Computed values

With a dielectric-dependent hybrid+SOC, we obtain for La0.5Bi0.5Sc0.25Y0.75O3/LaGa0.5Y0.5O3 on LaGa0.5Y0.5O3(001) (remark: this method failed a lab check: barrier for electrons) a conduction band step from the first layer to the second layer of 2.203 eV. With r²SCAN with HSE06 band edges, we obtain for the HfSi/diamond (111) contact (remark: this method failed its lab check) an electron barrier height of 4.14 eV and a hole barrier height of 1.15 eV.